Computed values

rhombohedral Zn2SnGeS6 [R3] / MS2 / theoretical band gap Eg: 1.4 eV
orthorhombic MnFe2 [Fmmm], +0.8% biaxial strain in the (001) plane / DFT-r2SCAN / theoretical band gap Eg: 0.0 eV
monoclinic BaBiO3 [C2/m], at 12 GPa / OFR2 / theoretical band gap Eg: 0.4 eV
tetragonal Ba2GaO3Br [P4/nmm], at 6 GPa / revPBE0 / theoretical band gap Eg: 4.5 eV
Sc2STe2 [Cm] / DFT-r2SCAN / theoretical band gap Eg: 0.3 eV
Ba2SnTiO6 [Fm-3m], -4.5% uniaxial strain along [110], other dimensions held / GW (G0W0 from PBE) / theoretical band gap Eg: 5.0 eV
Lu2AsO2 [I4/mmm] / HSEsol / theoretical band gap Eg: 0.0 eV
D023 MnPd3 [I4/mmm] / DFT-r2SCAN (remark: not the ground state) / theoretical band gap Eg: 0.0 eV
orthorhombic Nb5Sb [Cmmm], on the lattice of Nb5Bi / DFT-r2SCAN / theoretical band gap Eg: 0.0 eV
orthorhombic Ag2Cu4Ir [Imm2] / DFT-r2SCAN / theoretical band gap Eg: 0.0 eV
orthorhombic Cl [Cmce], at 6 GPa / DFT (LDA) / theoretical band gap Eg: 1.8 eV
CsRbCa2Sb2 [P4mm] / DFT-HSE06 / theoretical band gap Eg: 2.1 eV